Simulation summary

According to PBE0-D3(BJ)//ωB97X-D3(BJ), the gas-phase dissociative ionization e⁻ + iPr-fmd → (CH3)2CHNCNCH(CH3)2 + H⁺ + 2 e⁻ (parent molecule: the neutral radical of the N,N'-diisopropylformamidinato ligand) (remark: not checked against measurements) has a thermochemical threshold Eth(0 K) of 15.09 eV.
According to B2GP-PLYP-D3(BJ)//ωB97X-D3(BJ), the gas-phase dissociative ionization e⁻ + GeMe(OMe)2 → Ge(OMe)2⁺ (rearranged) + CH3 + 2 e⁻ (remark: not checked against measurements) has a thermochemical threshold Eth(0 K) of 9.83 eV.
According to ωB97M-V//ωB97X-D3(BJ), the gas-phase ion-pair formation e⁻ + In(NMe3) → In⁻ + NMe3⁺ + e⁻ (remark: not checked against measurements; an atom's spin-orbit lowering may be too small) has a thermochemical threshold Eth(0 K) of 7.82 eV.
According to r²SCAN-D4//ωB97X-D3(BJ), the gas-phase dissociative ionization e⁻ + CrCp → Cr + Cp⁺ + 2 e⁻ (remark: not checked against measurements) has a thermochemical threshold Eth(0 K) of 10.42 eV.
According to CCSD(T)//ωB97X-D3(BJ), the gas-phase dissociative ionization e⁻ + SiMe2(OMe) → SiMe2 + OCH3⁺ (rearranged) + 2 e⁻ (remark: not checked against measurements) has a thermochemical threshold Eth(0 K) of 10.92 eV.
At the B2GP-PLYP-D3(BJ)//ωB97X-D3(BJ) level, dissociative electron attachment to gas-phase AsCl producing As⁻ and Cl (remark: not checked against measurements) shows a thermochemical threshold Eth(0 K) of 2.37 eV.
According to ωB97M-V//ωB97X-D3(BJ), the gas-phase dissociative electron attachment e⁻ + AlH2(SiMe3) → AlH(SiMe3) + H⁻ (remark: not checked against measurements) has a thermochemical threshold Eth(0 K) of 2.76 eV.
At the r²SCAN-D4//ωB97X-D3(BJ) level, the SiHClI⁺ + H + 2e⁻ channel in electron ionization of gaseous SiH2ClI (remark: not checked against measurements) shows a thermochemical threshold Eth(0 K) of 11.25 eV.